DFT results

DFT (PBE) run on Cu₂GeO₂ (C2/c, #15) (remark: doubtful: it includes the strain energy of another functional's geometry) finished: ΔEf = -0.6 eV atom⁻¹
DFT (PBEsol) run on NaAuRe₂O₈ (I4̄, #82) finished: ΔEf = -1.4 eV atom⁻¹
TPSS run on Na₂Mn₂AsSb (P4mm, #99) (remark: doubtful: it includes the strain energy of another functional's geometry) finished: ΔEf = -0.3 eV atom⁻¹
MACE-MPA-0+D3(BJ) (machine-learned potential) run on BaSrTi2O6 (Imm2) finished: ΔEf = -3.3 eV atom⁻¹
DFT (r2SCAN) run on Sr₂HfTiO₆ (C2/m, #12) finished: ΔEf = -3.6 eV atom⁻¹
DFT (PBEsol) run on PtPdNiSi (Pmc21) finished: ΔEf = -0.4 eV atom⁻¹
PET-OMat-S (machine-learned potential) run on NbV₂WSi₈ (Pmmm, #47) finished: ΔEf = -0.4 eV atom⁻¹
revPBE run on CTiO4 (Pmn21) (remark: doubtful: it includes the strain energy of another functional's geometry) finished: ΔEf = -1.3 eV atom⁻¹
MACE-MPA-0 (machine-learned potential) run on NbOSe (Cmmm, #65) finished: ΔEf = -1.5 eV atom⁻¹
PBE+rVV10L run on Mo₂SeTe₃ (P3m1, #156) finished: ΔEf = -0.3 eV atom⁻¹
DFT (PBE) run on Lu₂Ni₃Si₅ (Ibam, #72) finished: ΔEf = -0.8 eV atom⁻¹
DFT (PBE) run on YNi₄Al₈ (I4/mmm, #139) finished: ΔEf = -0.6 eV atom⁻¹
DFT (PBEsol) run on PbSnOBr₂ (Immm, #71) finished: ΔEf = -1.1 eV atom⁻¹
DFT (r2SCAN) run on RuAl₂ (I4/mmm, #139) finished: ΔEf = -0.8 eV atom⁻¹
LAK run on Hf₂SiGe (Pmmm, #47) finished: ΔEf = -0.3 eV atom⁻¹
DFT (r2SCAN) run on TaPtAl₂ (I4/mmm, #139) (remark: doubtful: it includes the strain energy of another functional's geometry) finished: ΔEf = -0.3 eV atom⁻¹
rev-vdW-DF2 run on CaHfLi₂Sn₄ (P4/mmm, #123) finished: ΔEf = -0.3 eV atom⁻¹
DFT (PBE) run on BaSeO₄ (F4̄3m, #216) finished: ΔEf = -1.5 eV atom⁻¹; vs expt.: BaSeO4 (Pnma): formation enthalpy -1146.4 kJ/mol (single crystal, 298.15 K)
MACE-MPA-0 (machine-learned potential) run on GaAlN2 (P3m1) finished: ΔEf = -1.0 eV atom⁻¹
PW91 run on WMn (Pm3̄m, #221) (remark: not the ground state; doubtful: it includes the strain energy of another functional's geometry) finished: ΔEf = 0.1 eV atom⁻¹
DFT (PBEsol) run on cubic Ba₂BiTaO₆ finished: ΔEf = -2.6 eV atom⁻¹
DFT (PBEsol) run on Hg₆S₅Se (P3m1, #156) finished: ΔEf = -0.2 eV atom⁻¹
DFT (PBE) run on NaTiO₃ (P4mm, #99) finished: ΔEf = -2.2 eV atom⁻¹
DFT (r2SCAN) run on AlSb (Cm), started as P1 (remark: doubtful: it includes the strain energy of another functional's geometry) finished: ΔEf = 0.1 eV atom⁻¹; vs expt.: AlSb (F-43m): formation enthalpy -50.2 kJ/mol
DFT (PBE) run on Pd3Pt3Si2 (Pmmm) (remark: doubtful: it includes the strain energy of another functional's geometry) finished: ΔEf = -0.4 eV atom⁻¹
DFT (PBE) run on ZrWO4 (Pc) finished: ΔEf = -2.5 eV atom⁻¹
DFT (LDA) run on Ni₅CuAl₆ (Cmmm, #65) (remark: doubtful: it includes the strain energy of another functional's geometry) finished: ΔEf = -0.6 eV atom⁻¹
PBE+D3(BJ) run on LaAlS₃ (I4̄m2, #119) finished: ΔEf = -1.6 eV atom⁻¹
DFT (LDA) run on AlPS₂Te₂ (C2, #5) (remark: doubtful: it includes the strain energy of another functional's geometry) finished: ΔEf = -0.3 eV atom⁻¹
DFT (PBEsol) run on Sc₄Ir₇Co (C2/m, #12) finished: ΔEf = -0.7 eV atom⁻¹
DFT (r2SCAN) run on InGa₄As₅ (R3m, #160) (remark: doubtful: it includes the strain energy of another functional's geometry) finished: ΔEf = -0.4 eV atom⁻¹
DFT (LDA) run on TiW₂TaSi₄ (Pmm2, #25) finished: ΔEf = -0.3 eV atom⁻¹